First-principles data

r²SCAN-D4//ωB97X-D3(BJ) run on gas-phase dissociation Sb(SMe)3 → Sb(SMe)2 + SMe (remark: not checked against measurements) finished: bond dissociation energy at 0 K = 2.34 eV